indium antimonide
functional: r2SCAN+rVV10 with the gap of HSE06, with independent particles
thin-film extinction coefficient (k) at λ = 193 nm: 2.24
refractive index n of the film at 193 nm: 0.82